Calculated properties

| formula | symmetry | case | theory | remark | magnetization M [μ_B/atom] |
|---|---|---|---|---|---|
| AuNiCr2 | P4/mmm | -1.2% uniaxial strain along [110] | HSE06 | - | 0.24 |
| Fe2Rh8Zn2SnPb3 | I4/mmm | +1.6% uniaxial strain along [001], other dimensions held | r2SCAN | - | 0.52 |
| WVSTe3 | P3m1 | spins ferromagnetic | rev-vdW-DF2 | - | 0.13 |
| FeVTa4 | C2/m | - | r2SCAN | doubtful | 0.05 |
| YFe4Cu3O12 | Im-3 | spins tetrahedral | LDA | - | 0.00 |
| Zr2HfCr2S8 | C2/m | - | HSE03 | - | 0.49 |
| Ni2FeSe4 | C2/m | spins parallel | r2SCAN | doubtful: it relaxed to a cell whose proportions differ from the given one's by over 8% | 0.25 |
| CuLi3Br6 | R3 | - | BEEF-vdW | - | 0.20 |
| MnPt5Sb | P4/mmm | - | r2SCAN | - | 0.67 |
| zircon-type gadolinium vanadate | - | -1.5% biaxial strain in the (100) plane | HSE06 | - | 1.17 |
| Ni2MnMo | I4/mmm | - | r2SCAN | doubtful | 0.54 |
| TmMn2Ge2 | I4/mmm | -1.5% biaxial strain in the (110) plane | HSE06 | - | 1.82 |